Within r2SCAN+rVV10, the (001) surface of BaIrIn2 in Cmcm is found to have an electron work function of 3.7 eV.
Within r2SCAN+rVV10, the (10-12) surface of SrPtAs in P6_3/mmc is found to have an electron work function of 3.8 eV.
Within r²SCAN, the (133) surface of Nb5Ir in Cmmm is found to have an electron work function of 3.8 eV.
Within r²SCAN, the (100) surface of B2 RhGa in Pm-3m is found to have an electron work function of 4.4 eV.